Calculated properties

DD-RSH-CAM gives Cr on Pb's site in Pb2ZrTiO6 (space group R3m) (on the 3a site with 9 O neighbours at a mean 2.77 Å) (remark: this charge state isn't settled) a distance from the Cr atom to its nearest neighbour, O (charge +3) of 1.51 Å, a displacement of the Cr atom from the lattice site (charge +3) of 1.07 Å, a distance from the Cr atom to its nearest neighbour, O (charge +1) of 1.83 Å, a displacement of the Cr atom from the lattice site (charge +1) of 0.84 Å, a distance from the Cr atom to its nearest neighbour, O (charge 0) of 2.00 Å and a displacement of the Cr atom from the lattice site (charge 0) of 1.29 Å.